| Compound | Symmetry | System | Theory | Remark | Result |
|---|---|---|---|---|---|
| Na2Au2ThTe4 | C2/m, no. 12 | - | r2SCAN+rVV10 | - | quadrupole coupling size (Au) 235 MHz; highest NQR line (Au) 118 MHz |
| CrMnB | C2/c | - | r2SCAN with spin–orbit coupling | - | orbital moments (spins along [0.44 0 1], Cr) -0.004 μB; orbital moments (spins along [0.44 0 1], Mn) 0.017 μB; orbital moments (spins along b, Cr) -0.006 μB; orbital moments (spins along b, Mn) 0.013 μB |
| Na2TlHgCl6 | R3, no. 146 | - | r2SCAN+rVV10 | - | field gradient Vzz (Hg) 1.77 ×10²¹ V/m²; field gradient's asymmetry (Hg) 0.02; quadrupole coupling size (Hg) 16.6 MHz; highest NQR line (Hg) 8.28 MHz |
| gallium nitride/amorphous Sc0.8Zr0.2O1.6 interface | - | - | DFT-r2SCAN | a learned potential made the glass | insulator density 4.080 g/cm³; insulator's optical permittivity 4.300 |
| Ca3TeO6 | P21/c, no. 14 | O(i) defect, at the allowed chemical potentials that minimize its formation energy | r2SCAN with HSE06 band edges | - | formation energy with Fermi level at valence band top (charge +2) 0.92 eV |
| Fm-3m PbS(100) on F-43m BP(110) | - | - | r2SCAN+rVV10 with HSE06 band edges | this method missed its lab check | conduction offset (film less substrate) -0.95 eV |
| CoFeN2 | R3m, no. 160 | - | r2SCAN with spin–orbit coupling | - | orbital moments (spins along b, Fe) 0.027 μB; orbital moments (spins along [1 0.50 −0.22], Co) 0.051 μB; orbital moments (spins along [1 0.50 −0.22], Fe) 0.021 μB |
| SrBi2Nb2O9 | Cmc21, no. 36 | Ti(Nb) defect, at the allowed chemical potentials that minimize its formation energy | r2SCAN with HSE06 band edges | further charges may be stable | formation energy with Fermi level in mid gap 0.40 eV |
| titanium disilicide (021) [Cmcm] contact on zinc monoarsenide (100) [Pbca] | - | - | r2SCAN+rVV10 with HSE06 band edges | this method failed a lab check: a barrier's change between two metals on one substrate | electron barrier 0.67 eV; hole barrier 0.24 eV |
| Li3Pt3O8 | R-3m, no. 166 | - | DFT-r2SCAN | - | energy above hull 0.0 meV/atom; cohesive energy 4.35 eV/atom; states at Fermi level 0.05 per eV per atom; unenhanced Sommerfeld coefficient 1.8 mJ/(mol K²); density 8.01 g/cm³; formation energy with spin-orbit coupling -1.197 eV/atom |
| In8Bi | I4/mmm | - | DFT-r2SCAN | - | energy above hull 73 meV/atom |
| YVO3 | P21/c, no. 14 | - | r2SCAN+U | - | formation energy -3.29 eV/atom |
| Ge2Sb2Se5 | P-3m1, no. 164 | conduction-band electrons | HSE06 with spin–orbit coupling | - | highest power factor over relaxation time (600 K) 44 ×10¹⁰ W/(m K² s); highest power factor over relaxation time (900 K) 73 ×10¹⁰ W/(m K² s) |
| SrBi2SnS6 | R3, no. 146 | - | r2SCAN+rVV10 | - | rms displacement along one axis at 298 K (Sr) 0.129 Å; rms displacement along one axis at 298 K (Bi) 0.122 Å; rms displacement along one axis at 298 K (Sn) 0.106 Å; rms displacement along one axis at 298 K (S) 0.126 Å |
| K2Ge(IO3)6 | R-3, no. 148 | Ga(Ge) defect, at the chemical potentials of the host's decomposition phases | r2SCAN with HSE06 band edges | - | formation energy with Fermi level at valence band top (charge +2) -0.58 eV |
| petedunnite (CaZnSi2O6) | C2/c | neutral Zn vacancy, Zn-rich | DFT-r2SCAN | ends as Ca on Zn's site beside a vacancy of Ca | formation energy 6.85 eV |
| MoCrMn | Imma | - | r2SCAN with spin–orbit coupling | - | orbital moments (spins along a, Mo) 0.018 μB; orbital moments (spins along a, Cr) -0.016 μB; orbital moments (spins along a, Mn) 0.020 μB; orbital moments (spins along c, Mo) 0.009 μB; orbital moments (spins along c, Cr) -0.015 μB; orbital moments (spins along c, Mn) 0.020 μB |
| K3BP2 | C2/c | electrons | r2SCAN with spin–orbit coupling | - | Seebeck coefficient at 900 K (doping 1e+21 per cm³) -118 μV/K |
| Zr4FeRu3 | P4/mmm, no. 123 | - | r2SCAN with spin–orbit coupling | - | orbital moments (spins along c, Fe) 0.026 μB; orbital moments (spins along a, Fe) 0.023 μB |
| Sc2GeBr2 | R-3m, no. 166 | - | r2SCAN+rVV10 shifted to the HSE06 gap | - | direct absorption at 589 nm 25 per μm |
| a-As13Sb20Se67 (at.%) | - | - | r2SCAN+D3 | a learned potential made the glass; the network and its density may be an artifact of the potential | formation energy -0.093 eV/atom |
| BaMg3TiN4 | Cm, no. 8 | Mg(Ti) defect | DFT-HSE06 | further charges may be stable | transition level above valence band (-1/-2) 0.95 eV; transition level below conduction band (-1/-2) 2.38 eV |
| HgGa2Te3S | P1, no. 1 | - | r2SCAN+rVV10 | - | field gradient Vzz (Hg) 7.85 ×10²¹ V/m²; field gradient's asymmetry (Hg) 0.96; quadrupole coupling size (Hg) 73.4 MHz; highest NQR line (Hg) 42.0 MHz |
| ZnV2O2F8 | P-1, no. 2 | hole transport | HSE06 with spin–orbit coupling | The holes are so heavy that they may hop rather than move in bands, which the calculation assumes | Seebeck coefficient at 900 K (doping 1e+18 per cm³) 900 μV/K; Seebeck coefficient at 900 K (doping 1e+19 per cm³) 702 μV/K; Seebeck coefficient at 900 K (doping 1e+20 per cm³) 504 μV/K; Seebeck coefficient at 900 K (doping 1e+21 per cm³) 305 μV/K |